DFT results

- β-Si3N4(0001) with 6.0 NH2/nm² and 6.0 NH/nm², band of the symmetric N-H stretch of weakly hydrogen-bonded NH2 bonded to Si (3 modes per cell) at the reacting site before the step N-H* + Hf(OMe)4 → N-Hf(OMe)3* + MeOH, 1.5 nm² cell: rev-vdW-DF2 mean length of the stretching bonds 1.021 Å